crystal & space group & system & functional & remark & result \\
\hline
nickel monosilicide & Pnma & $\mathrm{Pt_{Si}}$, rich limits set by the pure elements or spontaneous vacancies, ignoring other compounds & optB86b-vdW on r2SCAN geometries & not checked against measurements; may not be converged with the cell's size & E$_{sol}$(Pt), Ni-rich, μ_Pt = E$_{bulk}$(Pt) 0.21 eV; E$_{sol}$(Pt), Si-rich, μ_Pt = E$_{bulk}$(Pt) 1.19 eV \\
Cu & Fm-3m & Hf on Cu's site & RPBE on r2SCAN geometries & not checked against measurements & heat of solution of Hf from bulk hafnium 0.27 eV \\
titanium nitride & Fm$\bar{3}$m & $\mathrm{Cl_{i}}$, most stable site, Cl takes a site of N and pushes that atom out, Cl next to 6 Ti and 6 N, host N displaced off the lattice sites, Cl taken from HCl with release of H2 & r2SCAN & not checked against measurements; the small cell strains the interstitial, raising its energy & E$_{sol}$ (no ZPE) 9.41 eV; solution energy E$_{sol}$ including zero-point energy 9.43 eV \\
amorphous SiC:H with a hydrogen content of 42 at.% (simulation cell Si$_{40}$C$_{44}$H$_{60}$) & - & one HCl molecule, at one cell's lowest site, centred 1.76 Å from the nearest atom of the undisturbed glass, closest contact H to H 1.44 Å & r2SCAN+rVV10 & not checked against measurements; the glass is a bond-switching model; for the intact gas, which may also react with the glass & ΔE$_{sol}$ (free gas → dissolved state, negative if exothermic) 0.24 eV; E$_{sol}$(with ZPE) − E$_{sol}$(without ZPE) 0.06 eV \\
interstitial Rh in amorphous Si$_{3}$N$_{4}$ & - & charge +2, Fermi level at mid-gap, mean over cells' lowest sites & DD-PBE0 on r2SCAN geometries & not checked against measurements; a learned potential made the glass; the guest binds to a flaw of the glass in some cells & E$_{sol}$ vs. isolated Rh atom -1.51 eV \\
extra Mg atom in porous OSG (SiCOH) with CH3:Si = 2:3 & - & charge 0, mean over cells' lowest sites & r2SCAN & not checked against measurements; the glass is a bond-switching model & heat of solution relative to bulk Mg 0.97 eV; E$_{sol}$ vs. isolated Mg atom -0.73 eV \\
one excess Ca atom in organosilicate low-k dielectric (SiCOH) with 1/4 of bridges as CH$_{2}$ & - & charge +1, Fermi level at mid-gap, mean over cells' lowest sites & r2SCAN+rVV10 on r2SCAN geometries & not checked against measurements; the glass is a bond-switching model & heat of solution relative to bulk Ca -0.22 eV; E$_{sol}$ vs. isolated Ca atom -2.45 eV \\
Si$_{4}$O$_{5}$N$_{2}$ glass & - & one CO2 molecule, at one cell's lowest site, centred 2.72 Å from the nearest atom of the undisturbed glass, closest contact C to O 2.74 Å & r2SCAN+rVV10 & not checked against measurements; a learned potential made the glass; for the intact gas, which may also react with the glass & ΔE$_{sol}$ (free gas → dissolved state, negative if exothermic) -0.52 eV; E$_{sol}$(with ZPE) − E$_{sol}$(without ZPE) 0.03 eV \\
scandium trialuminide & Pm$\bar{3}$m & bound He–vacancy pair, with the vacancy on the Sc site,, He next to 12 Al, including the vacancy's formation, He taken from He gas, removed Sc referred to the pure element & PBEsol on rescaled r2SCAN geometries & not checked against measurements & E$_{sol}$ (no ZPE) 3.15 eV; ZPE-corrected solution energy (ZPE from r2SCAN) 3.22 eV \\
an extra P atom in amorphous Ti42C17N41 & - & relaxed from the largest voids, mean over sites & r2SCAN & not checked against measurements; a learned potential made the glass & heat of solution relative to bulk P 0.42 eV \\
pentatitanium trisilicide & P6$_{3}$/mcm & $\mathrm{Pt_{Si}}$ & RPBE on r2SCAN geometries & not checked against measurements; a lower electronic state may exist & Pt impurity formation energy, referenced to bulk Pt and bulk Si 0.44 eV \\
an extra La atom in hydrogenated amorphous silicon nitride (SiN:H) with 20% H & - & charge +2, Fermi level at mid-gap, mean over cells' lowest sites & PBEsol on r2SCAN geometries & not checked against measurements; the glass is a bond-switching model; charge or spin leaves the guest in some cells; the guest binds to a flaw of the glass in some cells & heat of solution relative to bulk La -0.96 eV; E$_{sol}$ vs. isolated La atom -5.70 eV \\
molybdenum monocarbide & P$\bar{6}$m2 & $\mathrm{Ru_{C}}$, rich limits set by the pure elements or spontaneous vacancies, ignoring other compounds & optB86b-vdW on r2SCAN geometries & not checked against measurements; may not be converged with the cell's size & E$_{sol}$(Ru), Mo-rich, μ_Ru = E$_{bulk}$(Ru) 6.46 eV; E$_{sol}$(Ru), C-rich, μ_Ru = E$_{bulk}$(Ru) 6.91 eV \\
interstitial Mo in amorphous Ti$_{42}$Si$_{8}$N$_{50}$ & - & relaxed from the largest voids, mean over sites & RPBE on r2SCAN geometries & not checked against measurements; a learned potential made the glass & heat of solution relative to bulk Mo 0.93 eV \\
copper dialuminide & I4/mcm & bound P–vacancy pair, with the vacancy on the Al site,, P next to 2 Cu and 4 Al, including the vacancy's formation, P taken from P2 gas, removed Al referred to the pure element & RPBE on rescaled r2SCAN geometries & not checked against measurements & E$_{sol}$ (no ZPE) -0.18 eV; ZPE-corrected solution energy (ZPE from r2SCAN) -0.16 eV \\
iridium oxide & P4$_{2}$/mnm & $\mathrm{H_{i}}$, most stable site, H next to 1 O, H taken from H2 gas & r2SCAN+rVV10 on rescaled r2SCAN geometries & not checked against measurements & E$_{sol}$ (no ZPE) 0.01 eV; ZPE-corrected solution energy (ZPE from r2SCAN) 0.20 eV \\
trinickel silicide & Pm$\bar{3}$m & $\mathrm{B_{i}}$, most stable site, B next to 6 Ni, B taken from B2H6 with release of H2 & r2SCAN & not checked against measurements & E$_{sol}$ (no ZPE) 1.06 eV; solution energy E$_{sol}$ including zero-point energy 0.76 eV \\
porous organosilicate glass (SiCOH) with two methyl groups to three Si (modelled as Si27C18O45H54) & - & one Xe atom, at one cell's lowest site, centred 2.95 Å from the nearest atom of the undisturbed glass, closest contact Xe to H 3.23 Å & rev-vdW-DF2 on r2SCAN+rVV10 geometries & not checked against measurements; the glass is a bond-switching model & ΔE$_{sol}$ (free gas → dissolved state, negative if exothermic) -0.31 eV \\
tantalum disilicide & P6$_{2}$22 & $\mathrm{Li_{Ta}}$ & RPBE on r2SCAN geometries & not checked against measurements & Li impurity formation energy, referenced to bulk Li and bulk Ta 2.00 eV \\
fluorine-doped silicate glass (SiOF) with 7 at% F (Si$_{36}$F$_{8}$O$_{68}$ supercell) & - & one HCl molecule, at one cell's lowest site, centred 2.9 Å from the nearest atom of the undisturbed glass, closest contact H to F 2.32 Å & rev-vdW-DF2 on r2SCAN+rVV10 geometries & not checked against measurements; the glass is a bond-switching model & ΔE$_{sol}$ (free gas → dissolved state, negative if exothermic) -0.38 eV \\
WN & Pm-3m & interstitial Au & RPBE on r2SCAN geometries & not checked against measurements & heat of solution of Au from bulk gold 5.36 eV \\
Ir & Fm-3m & interstitial S, most stable site, S next to 6 Ir, S taken from H2S with release of H2 & r2SCAN+rVV10 on rescaled r2SCAN geometries & not checked against measurements; the small cell strains the interstitial, raising its energy & E$_{sol}$ (no ZPE) 5.19 eV; ZPE-corrected solution energy (ZPE from r2SCAN) 5.14 eV \\
interstitial Y in amorphous TiN & - & relaxed from the largest voids, mean over sites & RPBE on r2SCAN geometries & not checked against measurements; a learned potential made the glass; the glass settled further at some sites & heat of solution relative to bulk Y -0.84 eV \\
low-density a-SiO$_{2}$ & - & one H2O molecule, at one cell's lowest site, centred 2.45 Å from the nearest atom of the undisturbed glass, closest contact H to O 2.06 Å & PBE0-D3(BJ) on r2SCAN+rVV10 geometries & not checked against measurements; the glass is a bond-switching model & ΔE$_{sol}$ (free gas → dissolved state, negative if exothermic) -0.47 eV \\